Calculated properties

* diamond cubic Si (Fd-3m), interstitial Re, charge 0, spin 1/2, about D2 symmetry, nucleus: Si with 4 Si at 2.35 to 2.39 Å and 1 Re at 2.72 Å, 2.72 Å from the atom with the most spin, mean of 2 alike, the lower in isotropic coupling's size of 2 such: r2SCAN on HSE06 geometries (remark: sensitive to the k-mesh) integrated spin magnetization in the atom's Voronoi volume 0.004 electrons